r2SCAN+rVV10 predicts that melt-quenched amorphous Al0.37Y0.25Si0.24B0.14OxNy (N/(N+O) = 0.5) (remark: a learned potential made the glass) has a ρ of 3.623 g cm⁻³, an E-modulus of 143 GPa, an average number of nearest neighbors per cation of 4.48, an average bond length of 1.961 Å and a formation energy of -2.28 eV/atom.

r2SCAN with HSE06's shift gives melt-quenched amorphous Si0.45Y0.31Al0.24OxNy (N/(N+O) = 0.3) (remark: a learned potential made the glass) a theoretical Tauc optical gap of 4.95 eV and a n at 633 nm of 1.865.

r2SCAN predicts that melt-quenched amorphous Si0.415Al0.405Y0.18O1.707 (remark: a learned potential made the glass) has a formation energy of -3.154 eV/atom.

r2SCAN+rVV10 gives amorphous Si57Al27Y16 oxynitride with 35% N (remark: a learned potential made the glass) a ρ of 3.374 g cm⁻³, an E-modulus of 150 GPa, an average number of nearest neighbors per cation of 4.49, an average bond length of 1.887 Å and a formation energy of -2.47 eV/atom.

r2SCAN+rVV10 predicts that amorphous La50Hf35Ta15 oxide (remark: a learned potential made the glass) has a ρ of 7.651 g cm⁻³, an E-modulus of 104 GPa, an average number of nearest neighbors per cation of 6.63, an average bond length of 2.299 Å and a formation energy of -3.67 eV/atom.

r2SCAN gives melt-quenched amorphous Zr0.6Si0.4O2 (remark: a learned potential made the glass) a low-frequency dielectric constant of 12.3.

r2SCAN+rVV10 predicts that amorphous B50N32C18 at 2.855 g/cm³ (remark: a learned potential made the glass) has an E-modulus of 424 GPa, a mean coordination number of 3.69, an average bond length of 1.559 Å, a formation energy of -0.443 eV/atom and a pressure P of 6.4 GPa.

r2SCAN gives a-Ca0.5Cu0.3Ti0.2 (remark: a learned potential made the glass) a ρ of 2.957 g cm⁻³, a mean coordination number of 11.7, an average bond length of 3.294 Å and a formation energy of 0.0773 eV/atom.

HSE06 predicts that amorphous Ge15S85 (remark: a learned potential made the glass) has a theoretical electronic band gap ignoring tail states of 3.26 eV.

r2SCAN with HSE06's shift predicts that melt-quenched amorphous As41Se59 (remark: a learned potential made the glass; this method failed a lab check: Tauc gap, between like materials) has a theoretical Tauc optical gap of 1.54 eV.

r2SCAN+rVV10 gives amorphous Si62Al25P13 oxide (remark: a learned potential made the glass) a ρ of 2.322 g cm⁻³, an E-modulus of 68.5 GPa, an average number of nearest neighbors per cation of 4.02, an average bond length of 1.642 Å and a formation energy of -2.92 eV/atom.

r2SCAN with HSE06's shift gives melt-quenched amorphous Ge11Sb25Se25Te39 (remark: a learned potential made the glass; this method failed a lab check: Tauc gap, between like materials) a theoretical Tauc optical gap of 0.862 eV.

r2SCAN with HSE06's shift gives melt-quenched amorphous Si0.66B0.19Zr0.15O1.905 (remark: a learned potential made the glass) a theoretical Tauc optical gap of 5.87 eV and a n at 633 nm of 1.581.

r2SCAN gives amorphous Si39Mg36Al20Y5 oxide (remark: a learned potential made the glass) a theoretical band gap (tail states included) of 4.30 eV.

r2SCAN gives melt-quenched amorphous Ge20S45Si5Te30 (remark: a learned potential made the glass) a low-frequency dielectric constant of 10.3.

r2SCAN predicts that a-B40Ta5W55 (remark: a learned potential made the glass) has a ρ of 15.50 g cm⁻³, a mean coordination number of 11.3, an average bond length of 2.584 Å and a formation energy of 0.00188 eV/atom.

r2SCAN predicts that amorphous As46Ge24Te30 (remark: a learned potential made the glass) has a low-frequency dielectric constant of 19.9.

r2SCAN with HSE06's shift predicts that melt-quenched amorphous Ge15P15Se35Te35 (remark: a learned potential made the glass) has a n at 1550 nm of 3.187.

r2SCAN+rVV10 predicts that melt-quenched amorphous C0.55Si0.2N0.15H0.1 (mass density 2.856 g cm⁻³) (remark: a learned potential made the glass) has an E-modulus of 302 GPa, a mean coordination number of 3.51, an average bond length of 1.639 Å, a formation energy of 0.0515 eV/atom and a pressure P of 10 GPa.

r2SCAN predicts that melt-quenched amorphous As10Ge10Sb35Se45 (remark: a learned potential made the glass) has a low-frequency dielectric constant of 23.5.

r2SCAN+rVV10 gives melt-quenched amorphous Si0.69P0.17Ca0.14O1.945 (remark: a learned potential made the glass) a ρ of 2.450 g cm⁻³, an E-modulus of 64.8 GPa, an average number of nearest neighbors per cation of 4.28, an average bond length of 1.756 Å and a formation energy of -2.91 eV/atom.

r2SCAN gives melt-quenched amorphous Zn0.71Ga0.15In0.14O1.145 (remark: a learned potential made the glass) a low-frequency dielectric constant of 13.0.

r2SCAN+rVV10 gives melt-quenched amorphous Ta0.54La0.3Nb0.16O2.2 (remark: a learned potential made the glass) a ρ of 6.821 g cm⁻³, an E-modulus of 81.4 GPa, an average number of nearest neighbors per cation of 6.27, an average bond length of 2.169 Å and a formation energy of -3.25 eV/atom.

r2SCAN predicts that amorphous Sb25Ge13Te42Se20 (remark: a learned potential made the glass) has a low-frequency dielectric constant of 32.2.

r2SCAN gives melt-quenched amorphous Hf0.93Al0.07OxNy (N/(N+O) = 0.5) (remark: a learned potential made the glass) a low-frequency dielectric constant of 24.5.

r2SCAN+rVV10 gives melt-quenched amorphous Se0.6Te0.3P0.1 (remark: a learned potential made the glass) a ρ of 4.654 g cm⁻³, an E-modulus of 16.4 GPa, a mean coordination number of 2.22, an average bond length of 2.490 Å and a formation energy of 0.0817 eV/atom.

r2SCAN with HSE06's shift gives melt-quenched amorphous Ge11S41Sn9Te39 (remark: a learned potential made the glass) a n at 1550 nm of 3.323.

r2SCAN predicts that amorphous La64Zr36 oxide (remark: a learned potential made the glass) has a low-frequency dielectric constant of 27.0.

r2SCAN gives melt-quenched amorphous Si0.52B0.3Ca0.1La0.08O1.71 (remark: a learned potential made the glass) a low-frequency dielectric constant of 5.95.

r2SCAN+rVV10 gives melt-quenched amorphous Te0.5Si0.2S0.2P0.1 (remark: a learned potential made the glass) a ρ of 4.079 g cm⁻³, an E-modulus of 17.6 GPa, a mean coordination number of 2.56, an average bond length of 2.447 Å and a formation energy of -0.130 eV/atom.

r2SCAN with HSE06's shift predicts that melt-quenched amorphous Al0.62Hf0.26Sr0.12O1.57 (remark: a learned potential made the glass) has a theoretical Tauc optical gap of 5.85 eV and a n at 633 nm of 1.791.

r2SCAN gives amorphous W50Ir40Ta10 (remark: a learned potential made the glass) a ρ of 19.45 g cm⁻³, a mean coordination number of 12.1, an average bond length of 2.823 Å and a formation energy of 0.00352 eV/atom.